First-principles data

At the r2SCAN+rVV10 level, a free-standing (110) film of 10 cation layers cut from zinc blende (F-43m) GaN (indexed on a 4.5 × 4.5 × 4.5 Å cell, 2×2 cell, with 3 H2O taken up on each face per 57 Å² cell) (remark: not checked against measurements) shows an average bond distance in metal layer 1 counting inward from the surface (mean of top and bottom) of 1.938 Å, an average bond distance in metal layer 2 counting inward from the surface (mean of top and bottom) of 1.936 Å, an average bond distance in metal layer 3 counting inward from the surface (mean of top and bottom) of 1.951 Å, an average bond distance in metal layer 4 counting inward from the surface (mean of top and bottom) of 1.948 Å and an average bond distance in metal layer 5 counting inward from the surface (mean of top and bottom) of 1.949 Å.